First-principles data

When CH3CHCH2 adsorbed on Al/Cu-terminated η2-CuAl(001) (axes b < c < a) is calculated with optB88-vdW//rev-vdW-DF2 (remark: the same calculation in rev-vdW-DF2 missed its lab check on binding energies), the harmonic free energy of adsorption at 10 Pa and 200 °C is -0.08 eV, the harmonic free energy of adsorption at 10 Pa and 300 °C is 0.19 eV and the harmonic free energy of adsorption at 10 Pa and 400 °C is 0.46 eV.